| Compound | Symmetry | Case | lab value | Method | Remark | Result |
|---|---|---|---|---|---|---|
| MgInBr3 | Pnma | (001) surface plane, 22.7 Å thick film | - | DFT (r2SCAN) | - | ⟨d_NN⟩ 2.739 angstrom; extent of the slab's atomic coordinates along the surface normal 21.99 angstrom; smallest interatomic separation 2.605 angstrom |
| NiSi | C2/m | - | NiSi (Pnma): formation enthalpy -20.6 kcal/mol (298 K) | optB86b-vdW | doubtful: it includes the strain energy of another functional's geometry | formation energy per atom -0.4 eV/atom |
| Hf4CuZn3 | P4/mmm | (110) surface plane, 6.8 Å thick film | - | r2SCAN+D3(BJ) | doubtful | density of states within about 0.2 eV of the Fermi energy 0.928 states/eV per atom |
| Na3InCl6 | P-31c | neutral vacancy on the Na sublattice (site 2 of 2), pure-element reservoirs, 40-atom supercell | - | r2SCAN+D3(BJ) | - | formation energy E_f 5.6 eV |
| ordered W0.5Mo0.5Al5 | P312 | neutral vacancy on the Al sublattice (site 2 of 5), pure-element reservoirs, 36-atom supercell | - | DFT (r2SCAN) | - | formation energy E_f 2.1 eV |
| calcium hexafluorotitanate (CaTiF6) | - | (001) slab, thickness ≈ 8 Å, H substituted for the outermost F | - | hybrid DFT (HSE06) | - | VBM depth below vacuum 7.9 eV |
| Nb4GeC2Sb | P-6m2 | Al substituting for Ge, 1 in 4 | - | hybrid DFT (HSE06) | - | ΔE_sub 0.4 eV |
| ordered GaP0.8Sb0.2 | Cm | substitutional Sn on the Ga site (site 3 of 5), 1 out of 15 | - | DFT (r2SCAN) | - | lattice parameter a 13.20 angstrom; lattice parameter b 3.980 angstrom; lattice parameter c 9.750 angstrom; average nearest-neighbor distance at the 4-coordinate dopant site 2.638 angstrom; ΔV/V (per-atom volumes) 1.903 % |
| NbMnCoGa | - | (110) slab, thickness ≈ 10 Å, Fe substituted for the outermost Co | - | DFT (PBEsol) | - | work function Φ 4.6 eV |
| Cs2Al2As2O9 | P-1 | substitutional Sn on the As site, 1 out of 8 | - | hybrid DFT (HSE06) | - | lattice parameter a 5.126 angstrom; lattice parameter b 7.348 angstrom; lattice parameter c 8.321 angstrom; average nearest-neighbor distance at the 4-coordinate dopant site 1.942 angstrom; ΔV/V (per-atom volumes) 1.424 % |
| V5Al2C3 | R-3m | neutral C interstitial, pure-element reservoirs, 40-atom supercell | - | DFT (r2SCAN) | - | formation energy E_f 1.9 eV |
| NiGa4Al | I4/mcm | In substituting for Ga, 1 in 16 | - | DFT (LDA) | doubtful | density of states within about 0.4 eV of the Fermi energy 0.233 states/eV per atom |
| PbCdI4 | C2/m | - | - | rVV10 | - | formation energy per atom -0.9 eV/atom |
| CdSnZn2Te4 | C2/m | (100) surface plane, 20.5 Å thick film | - | hybrid DFT (HSE06) | - | density of states within about 0.2 eV of the Fermi energy 0.103 states/eV per atom |
| BaSrNiSbO6 | F-43m | - | - | SCAN | doubtful: the cell and its end members may not have kept one structure | mixing energy relative to Ba2NiSbO6 and Sr2NiSbO6 in the Fm-3m structure 7.568 meV per atom |
| ZrSn4S4Se6 | P3m1 | - | - | r2SCAN+D3(BJ) | - | lattice parameter a 3.756 angstrom; lattice parameter c 30.51 angstrom |
| HfZrTaS6 | - | two-dimensional crystal | - | hybrid DFT (HSE06) | - | work function Φ 5.2 eV |
| Ta2WC3 | I4/mmm | - | - | PET-OMAD-S (machine-learned potential) | - | formation energy per atom -0.4 eV/atom |
| Ir2Si | Pnma | (001) surface plane, 15.3 Å thick film | - | r2SCAN+SOC | - | surface energy per unit area 2.1 J/m² |
| CaBi2ZrO6 | R3 | substitutional Cd on the Bi site (site 2 of 2), 1 out of 8 | - | SOGGA | doubtful: it includes the strain energy of another functional's geometry | ΔE_sub 1.7 eV |
| Nb2RuPd5 | Pbam | neutral vacancy on the Pd sublattice (site 2 of 3), supercell size: 32 atoms | - | rSCAN | - | density of states within about 0.4 eV of the Fermi energy 0.608 states/eV per atom |
| ordered Mg0.25Hg0.75Se0.25Te0.75 | R3m | (11-20) surface plane, 6.8 Å thick film | - | r2SCAN+D4 | - | calculated direct band gap 1.278 eV |
| Au5Zn2Ga2 | - | (001) slab, about 10 Å thick, orientation given in the ordered crystal's axes, with copper in place of the outermost gold | - | hybrid DFT (HSE06) | - | work function Φ 4.2 eV |
| Ti3ZnN | P63/mmc | (10-10) surface plane, 14.7 Å thick film | - | DFT (r2SCAN) | - | ⟨d_NN⟩ 2.199 angstrom; extent of the slab's atomic coordinates along the surface normal 13.10 angstrom; smallest interatomic separation 2.032 angstrom |